First-principles data

DFT-HSE06 run on zinc-blende AlAs (space group F-43m), interstitial H, net spin 0 μB at charge +1 and 1 μB at charge 0 (remark: one charge is never the lowest (negative U); one vibration describes it poorly; from an extrapolated curve; such barriers missed their lab check, and real ones can be far lower) finished: classical electron capture barrier at charge +1 from the configuration coordinate diagram = 0.12 eV, nonradiative electron capture barrier in the Marcus approximation, charge state +1 before capture = 0.13 eV, E_b (Marcus), hole capture, q = 0 = 0.02 eV
HISS run on beta-gallium oxide (space group C2/m), pair made of a calcium-for-gallium substitution and an oxygen-site vacancy, O site with 3 Ga neighbours at a mean 1.91 Å and Ga site with 6 O neighbours at a mean 2.00 Å, magnetic moment 1 μ_B at q = +2 and 0 μ_B at q = +1, metastable configuration at q = +2 (remark: the host also self-traps holes; such barriers missed their lab check, and real ones can be far lower) finished: classical hole trapping barrier from configuration-coordinate potential energy curves, defect charge +1 before capture = 0.05 eV, E_b (Marcus), hole capture, q = +1 = 0.06 eV